Simulation summary

Li2CsBAs2 (I4/mmm) by r2SCAN+rVV10 -> signed distance to the hull of all other phases (positive above) 101 meV per atom
barium rhodium tin antimonide BaRhSn2Sb (I4mm) by r²SCAN -> signed distance to the hull of all other phases (positive above) 17 meV per atom, D(EF) 0.32 per eV per atom